DFT results

* amorphous Si3N4 with 4.3 NH2 and 4.3 NH per nm², reaction [CH3O3S]* + MoCl5 → Cl* + [CH3O3S]MoCl4 at a full inhibitor layer of methanesulfonic acid (bound by MeSO3H + NH2* → CH3SO3* + NH3; 3.4 per nm²), less one molecule per cell,, 1.16 nm² cell, gas at 10 Pa: transition-state theory on optB88-vdW//r2SCAN+rVV10 (remark: not checked against measurements; from a constrained structure, not a true saddle; its edge-sharing tetrahedra may be unusually reactive; one patch of a glass that a learned potential made; the slab has a lower form; with estimated vibrations) log10 of the rate constant from the adsorbed state in s⁻¹ at 400 °C -9.0
* gaseous Si(CH3)3(OB(OSiH3)2): ωB97X-D3(BJ) μ 1.12 D
* bare Ge(100), with buckled dimers (p(2×2)) versus amorphous SiO2 with 4.1 OH per nm², initial uptake of SiCl4 with no inhibitor, precursor at 10 Pa: transition-state theory on HSE06-D3(BJ)//r2SCAN+rVV10 (no better than guessing on published processes) (remark: r2SCAN+rVV10 missed its lab check on sticking probabilities; first steps on ideal surfaces, not a film's selectivity; one patch of a glass that a learned potential made; the limits are for a further step that takes 1 s or no time; the reference surface relaxed to a lower form; the slab has a lower form; this approach missed its lab check on selectivity; uptake on bare Ge may be too low) lower bound for the base-10 logarithm of the ratio of uptake rates on clean, unterminated Ge versus SiO₂ at 500 °C 4.5, lower bound for the base-10 logarithm of the ratio of uptake rates on clean, unterminated Ge versus SiO₂ at 600 °C 2.8, high end of the range of log10(rate of uptake on adsorbate-free Ge / rate on SiO₂) at 500 °C 5.7, high end of the range of log10(rate of uptake on adsorbate-free Ge / rate on SiO₂) at 600 °C 5.3
* reaction Rh(EtCp)(CO)2(g) → Rh(s) + cyclo[C(CHCH3)CHCHCHCH](g) + 2 CO(g) + 1/2 H2(g): ωB97M-V with measured sublimation enthalpies (remark: this method missed its lab check) heat of reaction at 298 K (ΔH) 1.44 eV